First-principles data

When 6.25 cat.% Y-doped tetragonal (P42/nmc) HfO2 with charge-compensating vacancies on 1.56% of the oxygen sites and the dopants filling consecutive cation planes perpendicular to the c axis of the polar phase (supercell of Hf30Y2O63, σij = 0 for all components) is calculated with HSE06 on r²SCAN+rVV10 geometries (remark: the same calculation in r2SCAN+rVV10 missed its lab check), the energy relative to the polar Pca21 phase is 36.7 meV per formula unit.
We ran r2SCAN meta-GGA on antipolar orthorhombic (Pbca) HfO2 with Se on 1.56% of the anion sites (supercell of Hf32O63Se, σij = 0 for all components) (remark: not checked against measurements) and found that its energy relative to the polar Pca21 phase is -17.8 meV per formula unit.
We ran DFT-LDA on Y/Mo co-doped tetragonal ZrO2 (P42/nmc) with 6.25% Y and 3.12% Mo on the cation sites (unstressed, disorder represented by a single Zr29Y2MoO64 quasirandom cell) (remark: the same calculation in r2SCAN+rVV10 missed its lab check) and found that its energy relative to the polar Pca21 phase is -18.9 meV per formula unit.
When (Sc, P) co-doped monoclinic Hf0.5Zr0.5O2 (P21/c) with 3.12% Sc and 3.12% P on the cation sites (unstressed, disorder represented by a single Hf15Zr15ScPO64 quasirandom cell) is calculated with DFT-LDA (remark: not checked against measurements), the energy relative to the polar Pca21 phase is -34.3 meV per formula unit.
When non-polar orthorhombic (Pbcn) HfO2 with Se on 3.12% of the anion sites (supercell of Hf32O62Se2, σij = 0 for all components) is calculated with r2SCAN meta-GGA (remark: not checked against measurements), the energy relative to the polar Pca21 phase is -29.8 meV per formula unit.
When antipolar orthorhombic (Pbca) Hf0.5Zr0.5O2 with Sc on 6.25% of the cation sites and H on 3.12% of the anion sites (stress-free, one quasi-random Hf15Zr15Sc2O62H2 cell) is calculated with r²SCAN+rVV10 (remark: not checked against measurements), the energy relative to the polar Pca21 phase is -12.6 meV per formula unit.
We ran DFT-LDA on HfO2:Al,H (P21/c monoclinic) with 3.12% cation-site Al and 1.56% anion-site H (unstressed, disorder represented by a single Hf31AlO63H quasirandom cell) (remark: not checked against measurements) and found that its energy relative to the polar Pca21 phase is -43.4 meV per formula unit.
When orthorhombic antipolar HfO2 (space group No. 61, Pbca) containing aluminum on 12.5% and molybdenum on 6.25% of its cation sites (unstressed, disorder represented by a single Hf26Al4Mo2O64 quasirandom cell) is calculated with r²SCAN+rVV10 (remark: not checked against measurements), the energy relative to the polar Pca21 phase is 23.5 meV per formula unit.
We ran HSE06 on r²SCAN+rVV10 geometries on orthorhombic antipolar HfO2 (space group No. 61, Pbca) containing silicon on 3.12% and tin on 3.12% of its cation sites (unstressed, disorder represented by a single Hf30SiSnO64 quasirandom cell) (remark: not checked against measurements) and found that its energy relative to the polar Pca21 phase is 5.0 meV per formula unit.
When antipolar orthorhombic ZrO2 (Pbca) with 6.25 cat.% Al, 3.12 cat.% Si and charge-compensating oxygen vacancies (1.56% of O sites) (unstressed, disorder represented by a single Zr29Al2SiO63 quasirandom cell) is calculated with r²SCAN+rVV10 (remark: not checked against measurements; the polar phase is strongly distorted), the energy relative to the polar Pca21 phase is 15.9 meV per formula unit.
When La-doped m-Hf0.25Zr0.75O2 (P21/c), 6.25 cat% La, with 1.56% compensating O vacancies (unstressed, disorder represented by a single Zr23Hf7La2O63 quasirandom cell) is calculated with HSE06 on r²SCAN+rVV10 geometries (remark: not checked against measurements), the energy relative to the polar Pca21 phase is -35.7 meV per formula unit.
We ran r²SCAN+rVV10 on non-polar orthorhombic (Pbcn) ZrO2 with Y on 6.25% of the cation sites and Cl on 3.12% of the anion sites (stress-free, one quasi-random Zr30Y2O62Cl2 cell) (remark: not checked against measurements) and found that its energy relative to the polar Pca21 phase is 81.6 meV per formula unit.
We ran DFT-LDA on orthorhombic antipolar HfO2 (space group No. 61, Pbca) containing scandium on 6.25% and phosphorus on 6.25% of its cation sites (unstressed, disorder represented by a single Hf28Sc2P2O64 quasirandom cell) (remark: not checked against measurements) and found that its energy relative to the polar Pca21 phase is 13.7 meV per formula unit.
When antipolar orthorhombic (Pbca) Hf0.5Zr0.5O2 with La on 6.25% of the cation sites and W on 3.12% of the cation sites (stress-free, one quasi-random Zr15Hf14La2WO64 cell) is calculated with r2SCAN meta-GGA (remark: not checked against measurements), the energy relative to the polar Pca21 phase is -11.4 meV per formula unit.
We ran DFT-LDA on Y/H co-substituted tetragonal ZrO2 of space group P42/nmc, with Y on 6.25% of cation sites and H on 3.12% of anion sites (unstressed, disorder represented by a single Zr30Y2O62H2 quasirandom cell) (remark: the same calculation in r2SCAN+rVV10 missed its lab check) and found that its energy relative to the polar Pca21 phase is -0.6 meV per formula unit.
We ran HSE06 on r²SCAN+rVV10 geometries on monoclinic (P21/c) ZrO2 with Ba on 6.25% of the cation sites and Ta on 12.5% of the cation sites (stress-free, one quasi-random Zr26Ta4Ba2O64 cell) (remark: not checked against measurements) and found that its energy relative to the polar Pca21 phase is -69.6 meV per formula unit.
We ran r²SCAN+rVV10 on antipolar Pbca HfO2 with a cation-site Sr fraction of 3.12% and O-site vacancy fractions of 1.56% compensating plus 1.56% uncompensated (unstressed, disorder represented by a single Hf31SrO62 quasirandom cell) (remark: not checked against measurements) and found that its energy relative to the polar Pca21 phase is -18.0 meV per formula unit.
When antipolar orthorhombic Hf0.5Zr0.5O2 (Pbca) with 6.25 cat.% La, 3.12 cat.% Ce and charge-compensating oxygen vacancies (1.56% of O sites) (unstressed, disorder represented by a single Zr15Hf14La2CeO63 quasirandom cell) is calculated with DFT (PBEsol) (remark: not checked against measurements), the energy relative to the polar Pca21 phase is -4.8 meV per formula unit.
When Y/P co-doped tetragonal HfO2 (P42/nmc) with 6.25% Y and 6.25% P on the cation sites (unstressed, disorder represented by a single Hf28Y2P2O64 quasirandom cell) is calculated with HSE06 on r²SCAN+rVV10 geometries (remark: the same calculation in r2SCAN+rVV10 missed its lab check; the tetragonal cell is distorted, and is tetragonal only on average), the energy relative to the polar Pca21 phase is -87.2 meV per formula unit.
When orthorhombic antipolar HfO2 (space group No. 61, Pbca) containing scandium on 12.5% and molybdenum on 6.25% of its cation sites (unstressed, disorder represented by a single Hf26Sc4Mo2O64 quasirandom cell) is calculated with DFT (PBEsol) (remark: not checked against measurements), the energy relative to the polar Pca21 phase is -7.1 meV per formula unit.
When tetragonal (P42/nmc) ZrO2 with Pr on 6.25% of the cation sites and compensating vacancies on 1.56% of the O sites (stress-free, one quasi-random Zr30Pr2O63 cell) is calculated with DFT-LDA (remark: the same calculation in r2SCAN+rVV10 missed its lab check), the energy relative to the polar Pca21 phase is -16.9 meV per formula unit.
We ran DFT (PBEsol) on monoclinic (P21/c) Hf0.75Zr0.25O2 with La on 12.5% of the cation sites and compensating vacancies on 3.12% of the O sites (stress-free, one quasi-random Hf21Zr7La4O62 cell) (remark: not checked against measurements) and found that its energy relative to the polar Pca21 phase is -17.7 meV per formula unit.
We ran r2SCAN meta-GGA on non-polar orthorhombic (Pbcn) ZrO2 with Se on 3.12% of the anion sites (stress-free, Zr32O62Se2 cell) (remark: not checked against measurements) and found that its energy relative to the polar Pca21 phase is 30.4 meV per formula unit.
We ran DFT (PBEsol) on antipolar Pbca Hf0.5Zr0.5O2 with a cation-site La fraction of 6.25% and O-site vacancy fractions of 1.56% compensating plus 3.12% uncompensated (unstressed, disorder represented by a single Hf15Zr15La2O61 quasirandom cell) (remark: not checked against measurements) and found that its energy relative to the polar Pca21 phase is -7.0 meV per formula unit.
We ran HSE06 on r²SCAN+rVV10 geometries on Eu-doped m-Hf0.5Zr0.5O2 (P21/c), 6.25 cat% Eu, with 1.56% compensating O vacancies (unstressed, disorder represented by a single Hf15Zr15Eu2O63 quasirandom cell) (remark: not checked against measurements) and found that its energy relative to the polar Pca21 phase is -50.1 meV per formula unit.
When Ba/W co-doped tetragonal ZrO2 (P42/nmc) with 6.25% Ba and 6.25% W on the cation sites (unstressed, disorder represented by a single Zr28Ba2W2O64 quasirandom cell) is calculated with r2SCAN meta-GGA (remark: the same calculation in r2SCAN+rVV10 missed its lab check; the tetragonal cell is distorted, and is tetragonal only on average), the energy relative to the polar Pca21 phase is -23.1 meV per formula unit.
When orthorhombic antipolar ZrO2 (space group No. 61, Pbca) containing germanium on 6.25% and titanium on 6.25% of its cation sites (unstressed, disorder represented by a single Zr28Ge2Ti2O64 quasirandom cell) is calculated with r²SCAN+rVV10 (remark: not checked against measurements; the polar phase is strongly distorted), the energy relative to the polar Pca21 phase is 26.0 meV per formula unit.
When non-polar orthorhombic (Pbcn) HfO2 with La on 12.5% of the cation sites and compensating vacancies on 3.12% of the O sites, with the dopants filling adjacent cation planes in turn, normal to the polar phase's b axis (supercell of Hf28La4O62, σij = 0 for all components) is calculated with DFT (PBEsol) (remark: not checked against measurements), the energy relative to the polar Pca21 phase is 58.6 meV per formula unit.
We ran r2SCAN meta-GGA on Sr/Nb co-doped tetragonal ZrO2 (P42/nmc) with 6.25% Sr and 12.5% Nb on the cation sites (unstressed, disorder represented by a single Zr26Nb4Sr2O64 quasirandom cell) (remark: the same calculation in r2SCAN+rVV10 missed its lab check; the tetragonal cell is distorted, and is tetragonal only on average) and found that its energy relative to the polar Pca21 phase is -0.4 meV per formula unit.
We ran r2SCAN meta-GGA on non-polar orthorhombic (Pbcn) HfO2 with Ca on 6.25% of the cation sites and Ta on 12.5% of the cation sites (stress-free, one quasi-random Hf26Ta4Ca2O64 cell) (remark: not checked against measurements) and found that its energy relative to the polar Pca21 phase is 4.5 meV per formula unit.
We ran HSE06 on r²SCAN+rVV10 geometries on orthorhombic antipolar HfO2 (space group No. 61, Pbca) containing aluminum on 6.25% and vanadium on 6.25% of its cation sites (unstressed, disorder represented by a single Hf28Al2V2O64 quasirandom cell) (remark: not checked against measurements) and found that its energy relative to the polar Pca21 phase is 36.1 meV per formula unit.
We ran DFT (PBEsol) on tetragonal P42/nmc Hf0.5Zr0.5O2 with Tb substituting 18.8% of the cation sites and charge-compensating vacancies on 4.69% of the O sites (unstressed, disorder represented by a single Hf13Zr13Tb6O61 quasirandom cell) (remark: the same calculation in r2SCAN+rVV10 missed its lab check; the polar phase is strongly distorted; a more distorted form of the stress-free polar phase is lower; the tetragonal cell is distorted, and is tetragonal only on average; nearer to cubic than to tetragonal) and found that its energy relative to the polar Pca21 phase is -72.7 meV per formula unit.